Task: estimate the SevenNet-l3i5 (machine-learned potential) result for cubic WO3 (under uniaxial strain of -4.5% in the [001] direction, other dimensions fixed).
Answer: lowest optical phonon at the zone centre (negative if imaginary) -216.4 cm⁻¹

Task: estimate the GGA-PBEsol result for Cu3Sn (space group P63/mmc).
Answer: lowest optical phonon at the zone centre (negative if imaginary) 85.04 cm⁻¹

Q: What does PET-MAD-S 1.6 (machine-learned potential) give for WTaAl2 (space group P3m1)?
A: The lowest optical phonon at the zone centre (negative if imaginary) is -79.16 cm⁻¹.

Q: What does r²SCAN give for HfSiC2 (space group P63mc) (+1.5% biaxial strain in the (10-10) plane, other dimensions held)?
A: The lowest optical phonon at the zone centre (negative if imaginary) is 52.29 cm⁻¹, the mean electronic relative permittivity is 10.79 and the long-wavelength refractive index (mean over directions) is 3.285.

Task: estimate the PET-MAD-S 1.6 (machine-learned potential) result for GeSb2Se2Te2 (space group R3m).
Answer: lowest optical phonon at the zone centre (negative if imaginary) -31.95 cm⁻¹

Q: What does PET-OMat-S (machine-learned potential) give for BiInN2 (space group R-3m)?
A: The lowest optical phonon at the zone centre (negative if imaginary) is 24.29 cm⁻¹.

Task: estimate the MACE-MPA-0 (machine-learned potential) result for GeGa2Te4 (space group I-4m2).
Answer: lowest optical phonon at the zone centre (negative if imaginary) -61.35 cm⁻¹

Task: estimate the PET-OMat-S (machine-learned potential) result for LaLi2In (space group Fm-3m) (at 2 GPa).
Answer: lowest optical phonon at the zone centre (negative if imaginary) 102.8 cm⁻¹

Q: What does SevenNet-0 (machine-learned potential) give for Ca2PdHgO4 (space group P4/mmm)?
A: The lowest optical phonon at the zone centre (negative if imaginary) is -145.3 cm⁻¹.

Q: What does revTPSS give for rock salt PbSe (ε_biax = +2% in the (001) plane)?
A: The lowest optical phonon at the zone centre (negative if imaginary) is 25.90 cm⁻¹.

Q: What does MACE-MPA-0 (machine-learned potential) give for AuAgIn3 (space group C2)?
A: The lowest optical phonon at the zone centre (negative if imaginary) is 19.76 cm⁻¹.

Task: estimate the GGA-PBE result for alpha-CaF2 (ε_biax = +1% in the (001) plane).
Answer: lowest optical phonon at the zone centre (negative if imaginary) 223.6 cm⁻¹, mean electronic relative permittivity 2.245, long-wavelength refractive index (mean over directions) 1.498 and birefringence (extraordinary less ordinary index) -0.007
As measured, CaF2 (Fm-3m) has a size of the birefringence of 0.0025 (evaporated film, from columnar microstructure, optic axis normal to film). As measured, unstrained CaF2 (Fm-3m) has a refractive index of 1.4 (average value). As measured, unstrained CaF2 (fluorite, Fm-3m) has an electronic permittivity of 2.06 (above 10^12 Hz).

Q: What does PBE+D3(BJ) give for In2SeS (space group R3m)?
A: The lowest optical phonon at the zone centre (negative if imaginary) is 41.62 cm⁻¹.

Task: estimate the PET-OMat-S (machine-learned potential) result for Ni2In3 (space group P-3m1) (ε_biax = +1% in the (0001) plane).
Answer: lowest optical phonon at the zone centre (negative if imaginary) 98.05 cm⁻¹

Task: estimate the MACE-MPA-0 (machine-learned potential) result for ZrN (space group P63/mmc) (at the lattice parameters of NbN).
Answer: lowest optical phonon at the zone centre (negative if imaginary) 221.2 cm⁻¹

Q: What does PBE+D3(BJ) give for Al2AsSb (space group R3m)?
A: The lowest optical phonon at the zone centre (negative if imaginary) is 58.50 cm⁻¹.